Simulation summary

compound & symmetry & theory & result \\
\hline
Cs₂Te₂ & Pbam, orthorhombic & r²SCAN+SOC & spin-splitting energy ΔE (VB) 0.00 meV; α (VB spin splitting) 0.00 eV Å; conduction-electron spin splitting 0.00 meV; conduction-band spin-splitting coefficient α 0.00 eV Å \\
La2Pd4AuSi3 & P-4m2 & r2SCAN meta-GGA & theoretical E_gap 0.0 eV \\